Computed values

Task: estimate the DFT-PBE result for NaFe2O3 in P-3m1 (+0.75% uniaxial strain along [1-100]) (remark: not the ground state; doubtful).
Answer: density of states within about 0.2 eV of the Fermi level 0.349 states/eV per atom and spin polarisation near the Fermi level -97.52 %